First-principles data

| compound | symmetry | system | theory | result |
|---|---|---|---|---|
| MnMg₂Cl₆ | C2/m | (010)-layered antiferromagnetic order | LDA | total magnetic moment per atom 0.00 μB/atom |
| Cu₂MgSiS₄ | Pmn2₁ | (001)-plane biaxial strain: -0.5% | r2SCAN | directional harmonic mean hole mass ⟨1/mh*⟩⁻¹ 0.917 m_e |
| TiTa₂Si₂C₅ | P3m1 | at p = 10 GPa | HSE06 | calculated energy band gap 0.00 eV |
| Ga₅FeTa | P4/mmm | (001)-plane biaxial strain: -0.75% | r2SCAN | strain energy per atom 0.929 meV per atom; average in-plane normal stress (+ tensile, − compressive) -1.395 GPa |